Computed values

DFT-LDA predicts that Co12TaTi3 (No. 166) (+2.4% biaxial strain in the (0001) plane, other dimensions held) has a density of states within about 0.4 eV of the Fermi energy of 1.281 states/eV per atom, an elastic strain energy of 22.32 meV/atom and a mean in-plane stress σ_∥ (positive = tensile) of 14.10 GPa.

GFN1-xTB (tight binding) gives Si7C4Ge3 (No. 160) (-2.25% biaxial strain in the (0001) plane, other dimensions held) a density of states within about 0.4 eV of the Fermi energy of 0.223 states/eV per atom.

GGA-PBEsol predicts that NiIrRu2Si8 (No. 10) (+1% biaxial strain in the (001) plane, other dimensions held) has a density of states within about 0.4 eV of the Fermi energy of 0.434 states/eV per atom, an elastic strain energy of 3.139 meV/atom and a mean in-plane stress σ_∥ (positive = tensile) of 3.549 GPa.

rev-vdW-DF2 gives SnCuAg2 (No. 6) (-0.8% uniaxial strain along [010]) a density of states within about 0.4 eV of the Fermi energy of 0.258 states/eV per atom.

r²SCAN predicts that PdPtNb2Si2 (No. 31) has a density of states within about 0.4 eV of the Fermi energy of 0.528 states/eV per atom.

r²SCAN gives Zn3Ca2Ba2HgO8 (No. 123) (+1.6% uniaxial strain along [100]) a density of states within about 0.4 eV of the Fermi energy of 0.118 states/eV per atom.

GGA-PBEsol predicts that NbCd2 (No. 70) (on the lattice of Mg2Nb) has a density of states within about 0.4 eV of the Fermi energy of 0.697 states/eV per atom.

r²SCAN+rVV10 gives AlIn2B3N6 (No. 156) a density of states within about 0.4 eV of the Fermi energy of 0.334 states/eV per atom.

GGA-PBEsol gives Bi4CrMo (No. 5) (+3% uniaxial strain along [001], other dimensions held) a density of states within about 0.4 eV of the Fermi energy of 0.798 states/eV per atom, a maximum local spin moment of 3.208 μB, an elastic strain energy of 8.420 meV/atom and an axial stress under uniaxial loading (tensile positive) of 3.517 GPa.

DFT-LDA gives Mo2VWS8 (P-6m2) a density of states within about 0.4 eV of the Fermi energy of 0.211 states/eV per atom, a maximum local spin moment of 0.000 μB and a spin polarization around the Fermi energy of -8.05 %.

r²SCAN predicts that Mn2YGe2C (No. 123) (spins ferromagnetic) has a density of states within about 0.4 eV of the Fermi energy of 0.478 states/eV per atom, a spin polarization around the Fermi energy of -14.51 % and a maximum local spin moment of 2.646 μB.

LAK gives TaNbN2 (P2/m) (at 12 GPa) a density of states within about 0.4 eV of the Fermi energy of 0.365 states/eV per atom.

GGA-PBE predicts that ZrHf2Cr3N6 (No. 38) has a density of states within about 0.4 eV of the Fermi energy of 0.321 states/eV per atom, a spin polarization around the Fermi energy of 3.63 % and a maximum local spin moment of 2.188 μB.

GGA-PBEsol gives VTa3S10 (No. 8) a density of states within about 0.4 eV of the Fermi energy of 0.394 states/eV per atom.

GGA-PBE predicts that cubic perovskite FeBaO3 (spins alternating (001) planes) has a density of states within about 0.4 eV of the Fermi energy of 0.256 states/eV per atom, a maximum local spin moment of 2.989 μB and an energy relative to the ferromagnetically initialized state of 44.46 meV per Fe atom.

DFT-LDA gives Ir4InLiO8 (No. 216) (remark: doubtful) a density of states within about 0.4 eV of the Fermi energy of 0.350 states/eV per atom.

DFT-LDA gives Fe (I4/mmm) (+2% biaxial strain in the (001) plane) a density of states within about 0.4 eV of the Fermi energy of 1.536 states/eV per atom and a maximum local spin moment of 1.288 μB. In experiments on unstrained Fe (γ, Fm-3m), the ordered moment is 0.7 μB (for Fe, neutron diffraction).

GGA-PBEsol gives Si2GeC (P1) a density of states within about 0.4 eV of the Fermi energy of 0.093 states/eV per atom.

GGA-PBE predicts that V2LiO4 (No. 11) (-3% uniaxial strain along [001]) has a density of states within about 0.4 eV of the Fermi energy of 0.513 states/eV per atom, a spin polarization around the Fermi energy of 92.20 % and a maximum local spin moment of 1.118 μB.

GGA-PBE gives Ni5S8 (No. 12) a density of states within about 0.4 eV of the Fermi energy of 0.580 states/eV per atom.

DFT-LDA gives Al6Ti5Rh (No. 123) a density of states within about 0.4 eV of the Fermi energy of 0.769 states/eV per atom.

GGA-PBEsol predicts that NbTi4CrN6 (No. 164) has a density of states within about 0.4 eV of the Fermi energy of 0.437 states/eV per atom, a spin polarization around the Fermi energy of 3.76 % and a maximum local spin moment of 2.104 μB.

WC gives AlMn2Nb (No. 225) (spins ferromagnetic) a density of states within about 0.4 eV of the Fermi energy of 0.769 states/eV per atom, a spin polarization around the Fermi energy of -76.22 % and a maximum local spin moment of 1.180 μB.

GGA-PBE predicts that W2NbCN2 (No. 156) (at 2 GPa) has a density of states within about 0.4 eV of the Fermi energy of 0.517 states/eV per atom.